1. YbCuIn2 (Cmcm): HSE06 hybrid DFT (remark: doubtful: it includes the strain energy of another functional's geometry) formation energy -0.36 eV per atom
2. hexagonal HfCuSn (P6_3/mmc, #194): r2SCAN meta-GGA formation energy -0.28 eV per atom
3. trigonal Hf6PtSn (P3, #143): DFT (PBEsol) formation energy -0.45 eV per atom
4. orthorhombic SrP6 (Fddd, #70): SCAN+rVV10 formation energy -0.17 eV per atom
5. trigonal ScAlSi2 (P-3m1, #164): r2SCAN meta-GGA formation energy -0.37 eV per atom
6. Nb4InAlC2 (P-6m2): DFT-LDA formation energy -0.55 eV per atom
7. Zr3V3Ir2 (Pmm2): r2SCAN meta-GGA formation energy -0.34 eV per atom
8. tetragonal CuAl3P2Se2 (P-4m2, #115): SCAN+rVV10 formation energy -0.72 eV per atom